Computed values

Cs2Te5 (space group Cmcm), (110) surface; r²SCAN; surface energy σ: 0.14 J/m2
monoclinic Y4CoCu3(2 1 0) slab (space group Pm, monoclinic); r²SCAN; surface energy σ: 1.19 J/m2
tetragonal MnPd4(3 1 0) slab (space group I4/m, tetragonal); r²SCAN; surface energy σ: 1.73 J/m2
CaZn4Se5 (space group P3m1), (10-10) surface; r²SCAN; surface energy σ: 0.36 J/m2
hexagonal Zr2Fe3Ge(20-21) slab (space group P63/mmc, hexagonal); r²SCAN; surface energy σ: 2.23 J/m2
hexagonal InTi3N2(10-12) slab (space group P63/mmc, hexagonal); r²SCAN; surface energy σ: 1.69 J/m2
Sr2Cu5Al5 (space group Amm2), (111) surface; r²SCAN; surface energy σ: 1.18 J/m2
tetragonal Hg3BeS4(0 0 1) slab (space group I-42m, tetragonal); r²SCAN; surface energy σ: 0.29 J/m2
orthorhombic ThRhCd2(1 1 2) slab (space group Cmcm, orthorhombic); r²SCAN; surface energy σ: 1.12 J/m2
trigonal BaZrTeO6(11-24) slab (space group P-31c, trigonal); r²SCAN; surface energy σ: 0.84 J/m2
tetragonal NbCuGe(1 1 2) slab (space group P4/nmm, tetragonal); r²SCAN; surface energy σ: 1.76 J/m2
triclinic Ba3Ga4O9(1 0 0) slab (space group P-1, triclinic); r²SCAN; surface energy σ: 0.69 J/m2